With rMS-RPBEl, we obtain for Hf$_{4}$Nb$_{4}$NiPd$_{3}$ (#107) (remark: doubtful: it includes the strain energy of another functional's geometry) a ΔE$_{mix}$ vs. P4/nmm HfNbPd and P4/nmm HfNbNi of 8.082 meV/atom.